Computed values

Formula, Space group, Case, Theory, Remark, Result
α-aluminum oxide, -, "complex formed by a silicon-for-aluminum substitution and a hafnium-for-aluminum substitution, in its lowest form at each charge", HSE06 hybrid DFT, not checked against measurements, "formation energy change ΔE_form at the VBM for defect charge -2 and a -1.5% hydrostatic change in cell volume 639 meV; formation energy change ΔE_form at the VBM for defect charge -2 and a +1.5% hydrostatic change in cell volume -634 meV; formation energy at -2% (001) biaxial strain relative to the unstrained crystal, charge state -2, Fermi level at the valence band maximum 1698 meV; formation energy at +2% (001) biaxial strain relative to the unstrained crystal, charge state -2, Fermi level at the valence band maximum -2075 meV; strain-induced shift in formation energy for the lowest-energy defect orientation, uniaxial stress along [100], -1% strain, q = -2, E_F = E_VBM 287 meV; strain-induced shift in formation energy for the lowest-energy defect orientation, uniaxial stress along [100], +1% strain, q = -2, E_F = E_VBM -375 meV"
solid Cr(C10H14O)(CO)3 (C10H14O has SMILES CCOCCc1ccccc1), -, "molecular crystal, space group P21/c, 4 formula units per primitive cell", rev-vdW-DF2, "this method missed its lab check on differences between like compounds; probably too high, as the crystal has no thermal expansion or disorder", solid-to-vapor entropy change at 1 bar and 298 K 232 J/(mol K)
amorphous Ga-Zn-O with Ga:Zn = 5:1, -, "O atom (neighbours Ga at 1.86 Å (which has 4 O), Ga at 1.90 Å (4 O), Ga at 1.94 Å (3 O); 2.88 Å from the defect) at an O vacancy with one H 2.2 Å away (charge -1; as H on metal; the missing O was bonded to 2 Ga and 1 Zn; the metals nearest to the vacant site are Ga at 1.6 Å, Ga at 1.7 Å, Zn at 2.4 Å, Ga at 3.0 Å and Ga at 3.1 Å)", HSE06 ΔSCF on r²SCAN geometries, "not checked against measurements; a learned potential made the glass; metals trap two of the electrons; without the cell's charged background, about 0.2 eV higher per unit of positive charge", O 1s core-level shift (CLS) from the mean O binding energy in the pristine film 0.45 eV
TiAlN2, No. 141, "interstitial indium diffusion, an ordered alloy", r2SCAN meta-GGA, -, "Q_B(In, TS) from Bader charge analysis 0.77 e; In magnetic moment at the saddle point 0 μB; relaxation volume at the saddle point 33.5 Å3; nearest indium-nitrogen distance at the transition state 1.98 Å; nearest indium-aluminum distance at the transition state 2.35 Å; nearest indium-titanium distance at the transition state 2.42 Å"
the reaction AlH3(N(CH3)3)* → AlH3* + N(CH3)3* on Al/Ir-terminated IrAl(110) precovered with 2.9 PF3 per nm², -, 1.02 nm² cell, harmonic transition-state theory on optB88-vdW//rev-vdW-DF2, "the same calculation in rev-vdW-DF2 missed its lab check on clean surfaces' barriers; a bond is so stretched that an adsorbate may be little more than its pieces; it may split as it lands; only an estimate, as no saddle converged; may be too fast, as any rise to the separated fragments isn't counted", lg(k_fwd/s⁻¹) at 200 °C 3.5; lg(k_fwd/s⁻¹) at 300 °C 5.1; lg(k_fwd/s⁻¹) at 400 °C 6.3
W substituted for a single top-layer Si atom at the Si/Ti-terminated (131) face of C54-structured TiSi2, -, axes a < b < c, RPBE on rescaled rev-vdW-DF2 geometries, the same calculation in rev-vdW-DF2 missed its lab check on pure metals, E_f(W_Si) with respect to solid W and Si 2.18 eV; ΔE_seg (this site minus the equivalent site at 4.6 Å depth) 0.22 eV
bare β-Si3N4(0001), -, "reaction ZrCp(NMe2)3 → Zr(C5H5)(NMe2)2* + NMe2* (dissociative adsorption), 1.50 nm² cell", r²SCAN+rVV10, charges from the smooth valence density, transition-state Bader charge of the reacting silicon atom 3.05 e; transition-state Bader charge of the reacting zirconium atom 2.25 e
pristine Cu(100), -, "S atom (in F3S, which has no bond to the surface; bonded to 3 F) of reacted SF6 (split into F3S (with no bond to the surface) and 3 × F (on Cu)), coverage 0.99 per nm²", PBEsol ΔSCF on r²SCAN+rVV10 geometries, "not checked against measurements; other products may be lower; a charge-transfer final state, so the main line may lie higher", S 2p3/2 BE shift from S with 6 bonded F neighbors in SF6 vapor (WF of the adsorbate-free surface added) -6.58 eV